- GaN:Y (P63mc, [Y] = 1.2×10²¹ cm⁻³, 2.78% of Ga sites), periodically repeated neutral dopants, lattice constants fixed at the undoped r2SCAN values, no SOC: HSE06 on r2SCAN geometries (remark: not checked against measurements) centroid of the Y d resonance in the conduction band with respect to the VBM 6.18 eV, bottom of the Y d level in the conduction band, measured from the valence band maximum 6.07 eV, top of the Y d states in the conduction band, measured from the valence band maximum 6.31 eV, Y d-level occupancy (level in the CB) 0.0 %, weight on the Y site of the Y d level in the CB 34 %